{"compound": "NiHfTa2O8", "space_group": "P2", "method": "DFT (PBE)", "density [g/cm³]": 8.55, "energy above competing phases [meV/atom]": 38, "cohesive energy [eV/atom]": 6.99}
{"compound": "Sc₄NiAlSi₄", "space_group": "Amm2", "system": "no spin", "method": "r2SCAN meta-GGA", "energy of formation [eV/atom]": -0.77}
{"compound": "CsBr₂F", "space_group": "Amm2", "method": "r2SCAN+rVV10", "computed least direct gap [eV]": 2.02}
{"compound": "TlAg₃Te₂", "space_group": "C2/m", "method": "DFT (PBE)", "net moment [μB/atom]": 0.00}
{"compound": "ZnBe₂N₂", "space_group": "R3m", "method": "an optimally tuned hybrid (PBE-based, with a spin-orbit correction)", "computed excess of the least direct gap over the band gap, by the optimally tuned hybrid [eV]": 0.27}
{"compound": "Ba₂SrUO₆", "space_group": "R3̄", "method": "DD-r2SCANH with spin-orbit coupling", "computed band gap [eV]": 4.90}
{"compound": "CsCuP₂S₆", "space_group": "C2", "method": "HSE06 hybrid DFT", "computed band gap [eV]": 2.52}
{"compound": "TlPbPS4", "space_group": "Pnma", "method": "r2SCAN meta-GGA", "electronic permittivity by r2SCAN": 6.73}
{"compound": "BaCaMn₂O₆", "space_group": "P31c", "method": "r2SCAN meta-GGA", "largest atomic moment [μB]": 2.42, "magnetisation [T]": 0.00, "lead of parallel spins over the best other order [meV per magnetic atom]": -47.5}
{"compound": "MnPtAs", "space_group": "F4̄3m", "method": "r2SCAN meta-GGA", "density [g/cm³]": 10.04, "energy above competing phases [meV/atom]": 130, "cohesive energy [eV/atom]": 4.43, "states at Fermi level [per eV per atom]": 0.29}
{"compound": "SnReCl₈", "space_group": "P2", "method": "r2SCAN+rVV10", "net moment [μB/atom]": 0.00}
{"compound": "Ca₂MnTcO₆", "space_group": "P2₁/m", "method": "r2SCAN+U", "density [g/cm³]": 4.94, "states at Fermi level [per eV per atom]": 0.173}
{"compound": "CaTaB₄", "space_group": "P6/mmm", "method": "DFT (PBE)", "shear modulus [GPa]": 186.2, "Young's modulus [GPa]": 422}
{"compound": "Ta3CoGe", "space_group": "Pmc21", "method": "DFT (PBE)", "volume [Å³/atom]": 16.1}
{"compound": "Ba₂SnWO₆", "space_group": "R3", "method": "r2SCAN meta-GGA", "net moment [μB/atom]": 0.00}
{"compound": "NaAuS", "space_group": "Fddd", "method": "DFT (PBE)", "bulk modulus [GPa]": 34}
{"compound": "RbK3S2", "space_group": "P4mm", "method": "r2SCAN meta-GGA", "density [g/cm³]": 2.25, "energy above competing phases [meV/atom]": 52}
{"compound": "V₂Si₂O₇", "space_group": "C2/m", "method": "DFT (PBE)", "density [g/cm³]": 3.74, "energy above competing phases [meV/atom]": 126, "cohesive energy [eV/atom]": 6.22, "states at Fermi level [per eV per atom]": 0.60}
{"compound": "K₂Co₃O₆", "space_group": "P1", "method": "r2SCAN+U+rVV10", "largest atomic moment [μB]": 2.85, "magnetisation [T]": 0.00, "lead of parallel spins over the best other order [meV per magnetic atom]": -299.3}
{"compound": "BaAl₂", "space_group": "P6/mmm", "method": "r2SCAN meta-GGA", "shear modulus [GPa]": 26, "Young's modulus [GPa]": 65}
{"compound": "CaRu3B2", "space_group": "P6/mmm", "method": "r2SCAN meta-GGA", "remark": "the magnetic order is undecided", "largest atomic moment [μB]": 0.45, "magnetisation [T]": 0.24, "size of the spin polarisation at Fermi level [%]": 48, "lead of parallel spins over the best other order [meV per magnetic atom]": 3}
{"compound": "MgZrN₂", "space_group": "I4₁/amd", "system": "gap: HSE06, wavelength: 589, thickness: 500", "method": "r2SCAN with independent particles and HSE06's gap, where absorption reaches 1 per μm", "photon energy at which absorption reaches 1 per μm [eV]": 2.62}
{"compound": "Mn6Ni16As7", "space_group": "Fm-3m", "method": "r2SCAN meta-GGA", "remark": "the magnetic order is undecided", "net moment [μB/atom]": 0.89}
{"compound": "LaRhBi", "space_group": "Pnma", "method": "r2SCAN meta-GGA", "computed band gap [eV]": 0.00}